Computed values

We ran r2SCAN+rVV10 on a Ru substitutional on Ge in orthorhombic copper metagermanate (12.5% Ru-doped) (remark: not the ground state) and found that its net μ_spin per cell is 8 μB and its highest spin moment of any atom is 0.714 μB.